First-principles data

anti-Ruddlesden–Popper Bi2Ca4O, Tm_Ca, crystallographic site 4c, frac. coords. [0, 0.5, 0] by DFT-HSE06 (remark: 4f levels left out) -> donor level (0/1+) above E_v 1.43 eV, donor ionization energy (0/1+) 0.00 eV
Rb2WBr6 in C2/m, (001) surface, ending in RbBr3 over W, from the bulk band edges by DFT-HSE06 -> E_vac − E_VBM 5.72 eV
2H-MoS2 in P63/mmc, Re on Mo's site by DFT-HSE06 (remark: the donor level of Re_Mo is probably too deep; shallow levels aren't counted) -> most positive stable net charge 1 e, lowest stable charge state 0 e
BaGeSiS4 in P21/m, H_i, Δμ at the growth limit of lowest defect ΔH_f by r2SCAN+rVV10 with HSE06 band edges -> defect formation energy ΔH_D,q (q = +1, E_F = E_V) -0.24 eV, defect formation energy ΔH_D,q (q = -1, E_F = E_V) 3.41 eV, defect formation energy ΔH_D,q (q = -3, E_F = E_V) 10.88 eV
zircon-type ZrSiO4, V_O by DFT-HSE06 (remark: shallow levels aren't counted) -> most positive stable net charge 2 e, lowest stable charge state -2 e
β-Si3N4 in P63/m, Zr on Si's site by PBE0 (remark: some electrons of Zr_Si(-2) may be the host's own) -> double acceptor level (2-/1-) above E_v 5.53 eV
h-BN in P63/mmc, (Al_B + V_N) complex by DFT-r2SCAN (remark: Al_B–v_N(-1) has rearranged away from the named sites) -> complex binding energy for Al_B^0 + V_N^1- ⇌ (Al_B-V_N)^1- (> 0 is attractive) 3.27 eV
diamond (C), (As_C + Be_C) complex by DFT-r2SCAN -> energy of the lowest-lying structure found with net charge -1 and pair distance 2.52 Å, referenced to the closest pair 0.00 eV, energy of the lowest-lying structure found with net charge -1 and pair distance 2.95 Å, referenced to the closest pair 0.37 eV, energy of the lowest-lying structure found with net charge -1 and pair distance 3.56 Å, referenced to the closest pair 0.82 eV